Calculated properties

## Ca10As2S7 in Cmc21
r2SCAN results
formation energy from the elements: -2.15 eV/atom

## In4GaTe5 in Cm
r2SCAN+rVV10 results
formation energy from the elements: -0.43 eV/atom

## Al4IrF15 in R-3c
r2SCAN results
formation energy from the elements: -3.38 eV/atom

## RuGe20Te2 in P-3m1
r2SCAN+rVV10 results
formation energy from the elements: -0.01 eV/atom